{"formula": "Ca3Ga3Ge3O14", "sg": "P321", "xc": "r2SCAN meta-GGA", "incompressibility [GPa]": 112}
{"formula": "Ca17CuMo5ReO36", "sg": "P1, No. 1", "case": "without spin polarization", "xc": "r2SCAN meta-GGA", "volumetric mass density [g/cm³]": 4.00, "cohesion energy [eV per atom]": 5.76}
{"formula": "ZrGa3", "sg": "Pm-3m, No. 221", "case": "interstitial H (H_i)", "xc": "r2SCAN meta-GGA", "binding energy of a single interstitial H atom [eV]": -1.19, "lattice volume expansion due to a single hydrogen interstitial [Å3]": 6.5, "change in total cell magnetisation on addition of one hydrogen atom [Bohr magnetons]": 0.00}
{"formula": "Ti20S21", "sg": "Pmm2", "xc": "r²SCAN+D3", "ΔEf [eV per atom]": -1.67}
{"formula": "Ta17Zn5", "sg": "P2/m, No. 10", "case": "(001) face", "xc": "DFT (PBEsol)", "electron work function [eV]": 4.47}
{"formula": "Ba6ZnSnO2", "sg": "Pmma, No. 51", "xc": "DFT (PBEsol)", "V/N [Å³/atom]": 30.9}
{"formula": "CdInBr3", "sg": "Pnma, No. 62", "xc": "G0W0 with the Wannier-Mott model (from r²SCAN)", "remark": "with the binding by the Wannier-Mott model", "computed optical energy gap from BSE on top of G0W0 [eV]": 3.33, "lowest zero-momentum exciton energy EX (G0W0/BSE) [eV]": 3.42}
{"formula": "Ta5CN4", "sg": "Amm2, No. 38", "case": "(053) face", "xc": "r2SCAN meta-GGA", "surface energy [J/m²]": 3.10}
{"formula": "Lu6Zr26C31", "sg": "Pm-3m, No. 221", "xc": "r2SCAN meta-GGA", "ΔEf [eV per atom]": -0.90}
{"formula": "MgSnI4", "sg": "Imma, No. 74", "xc": "r2SCAN meta-GGA", "incompressibility [GPa]": 13}
{"formula": "ordered Ga0.5Al0.5N", "sg": "P3m1, No. 156", "xc": "r²SCAN+rVV10", "net magnetization [Bohr magnetons per atom]": 0.00}
{"formula": "YTaSb2O7", "sg": "C2221", "xc": "r²SCAN, with faces that a learned potential relaxed and DFT didn't", "nanoparticle formation energy ΔEf at a size of 5 nm, using slab models relaxed only with a machine-learned interatomic potential [eV per atom]": -2.380}